Simulation summary

Q: What does HSE06 give for hexagonal ZrNbGe2 (space group P-6m2, hexagonal) (pressure: 5 GPa)?
A: The theoretical band gap is 0.00 eV.